{"compound": "Tl2AcPuS4", "space_group": "P2/m", "method": "r2SCAN+rVV10", "avg. Bader charge (Tl) [e]": 0.59, "avg. Bader charge (Ac) [e]": 2.04, "avg. Bader charge (Pu) [e]": 1.83, "avg. Bader charge (S) [e]": -1.26}
{"compound": "LaCu5P3", "space_group": "Cmcm", "method": "r2SCAN", "avg. Bader charge (La) [e]": 1.64, "avg. Bader charge (Cu) [e]": 0.23, "avg. Bader charge (P) [e]": -0.93}
{"compound": "KTlO", "space_group": "C2/m", "method": "r2SCAN", "avg. Bader charge (K) [e]": 0.80, "avg. Bader charge (Tl) [e]": 0.45, "avg. Bader charge (O) [e]": -1.25}
{"compound": "Ba4SrHf5O15", "space_group": "R-3m", "method": "r2SCAN", "avg. Bader charge (Ba) [e]": 1.57, "avg. Bader charge (Sr) [e]": 1.65, "avg. Bader charge (Hf) [e]": 2.68, "avg. Bader charge (O) [e]": -1.42}